DFT results

Task: estimate the r2SCAN with half a core hole result for an O atom (neighbours Ga at 1.87 Å (which has 4 O), Ga at 1.90 Å (3 O), Zn at 2.05 Å (4 O); 2.06 Å from the defect) at an O vacancy (charge 0; the missing O was bonded to 2 Ga and 1 Zn; nearest metals Ga at 1.4 Å, Zn at 1.9 Å, Ga at 2.0 Å, Ga at 3.3 Å and Ga at 3.4 Å) in a-GaZnO (Ga:Zn = 1:1) (broadened by 1 eV, energy scale aligned to the experimental peak of ZnO) (remark: such values missed their lab check; a learned potential made the glass).
Answer: onset of the O K-edge absorption (where the cross-section reaches 0.25 Mb) 531.65 eV, centroid of the O K-edge absorption (over 528 to 548 eV) 538.67 eV, peak energy of the O K-edge absorption (1st of 2 peaks) 536.1 eV and peak energy of the O K-edge absorption (2nd of 2 peaks) 544.7 eV

Q: What does r2SCAN with half a core hole give for a hydroxyl's O at interstitial H (charge +1) in amorphous InGaZnO4 of low density (5.24 g/cm³) (remark: such values missed their lab check; a learned potential made the glass; some sites aren't minima in HSE06; some sites include a lasting rearrangement of the glass)?
A: The onset of the O K-edge absorption (where the cross-section reaches 0.25 Mb, with 1 eV broadening, calibrated to ZnO's measured peak, mean over 36 sites) is 533.73 eV, the onset of the O K-edge absorption (where the cross-section reaches 0.25 Mb, with 1 eV broadening, calibrated to ZnO's measured peak, lowest of 36 sites) is 532.63 eV, the onset of the O K-edge absorption (where the cross-section reaches 0.25 Mb, with 1 eV broadening, calibrated to ZnO's measured peak, highest of 36 sites) is 534.84 eV, the scatter (1σ) of the onset of the O K-edge absorption (over 36 sites) is 0.55 eV, the onset of the O K-edge absorption (where the cross-section reaches 0.25 Mb, with 1 eV broadening, calibrated to ZnO's measured peak, mean over the 5 sites where it's bonded to 1 Ga and 1 Zn) is 534.26 eV and the onset of the O K-edge absorption (where the cross-section reaches 0.25 Mb, with 1 eV broadening, calibrated to ZnO's measured peak, mean over the 4 sites where it's bonded to 2 In) is 533.06 eV.